Computed values

Formula  Symmetry  System  Method  Remark  Result
Ag3Cu2Cl5 (silver copper chloride)  C2/m  -3% biaxial strain in the (010) plane  PBEsol  -  lattice constant a 12.76 Å; lattice constant b 4.193 Å; lattice constant c 8.602 Å; density 5.132 g/cm³; mean distance to the nearest neighbour 2.387 Å; shortest distance from Cl to its first shell of neighbours 2.260 Å
NbTi3Si4 (niobium titanium silicide)  Pmmm  -  PW91  -  volume 15 Å³/atom
RbYS2 (rubidium yttrium sulfide)  R-3m  +1% biaxial strain in the (11-20) plane  PBE  without LO-TO splitting  highest zone-center phonon 259 cm-1
HfZrTiN3  P3m1  -  PBE  -  volume 11 Å³/atom
intermetallic AuAg3Sn4  C2/m  -  MACE-MPA-0 (machine-learned potential)  -  bulk modulus 53 GPa
GeSi2C3  P3m1  -  HSE06@PBE  -  calculated band gap 1.8 eV
Sn4Si4Te9S3  P1  -  LAK  doubtful: it includes the strain energy of another functional's geometry  formation energy -0.2 eV/atom
BaPbTi2O6 (barium lead titanium oxide)  I4mm  -  MACE-MPA-0 (machine-learned potential)  -  formation energy -2.9 eV/atom
CaSnTi2O6 (calcium tin titanium oxide)  P4/mmm  -  HSE06  -  calculated band gap 2.7 eV
ordered InSe0.5S0.5  P-6m2  -  PET-MAD-S 1.6+D3(BJ) (machine-learned potential)  -  lowest optical phonon at the zone centre (negative if imaginary) 20.08 cm⁻¹
SnGeSSe  Pm  +1% biaxial strain in the (001) plane  HSE06@PBE  -  calculated smallest direct gap 1.433 eV
ordered Hf0.25Ti0.75O2  C2/m  +1.5% shear strain between [100] and [010]  PBEsol  -  hole mass (harmonic mean over directions) 2.604 m_e; energy relative to the unstrained cell 0.879 meV/atom; shear stress 1.727 GPa